## stishovite (SiO2) [P42/mnm], (001) surface, 4.0 Å film
PW91 results
remark: doubtful: it includes the strain energy of another functional's geometry
surface energy σ: 2.84 J m⁻²
experimental value: SiO2 (phase not stated): mean surface energy = 0.2577 J/m² (powder, filler surface in air, sum of dispersion and polar components, gravimetric wetting measurement)

## As2Zr [Pnma], (0 0 1) face, film 18.2 angstroms in thickness
DFT (LDA) results
remark: doubtful: it includes the strain energy of another functional's geometry
surface energy σ: 1.50 J m⁻²

## NiCu2 [C2/m], (100) surface, 11.4 Å film
DFT-PBE results
surface energy σ: 1.95 J m⁻²

## NbTaMo2 [Fm-3m], (110) surface, 9.0 Å film
DFT-PBE results
surface energy σ: 2.61 J m⁻²

## half-Heusler AsMnNi, (1 1 0) face, film 10.0 angstroms in thickness
SevenNet-0 (machine-learned potential) results
surface energy σ: 1.15 J m⁻²

## AsCeGaNi2 [I4mm], (1 0 0) face, film 8.1 angstroms in thickness
DFT-PBEsol results
surface energy σ: 1.48 J m⁻²

## MgS4SeZn4 [R3m], (11-20) face, film 3.9 angstroms in thickness
DFT-PBEsol results
surface energy σ: 0.40 J m⁻²

## As2S6TiTl2 [P-3], (10-10) face, film 17.2 angstroms in thickness
PW91 results
remark: doubtful: it includes the strain energy of another functional's geometry
surface energy σ: 0.29 J m⁻²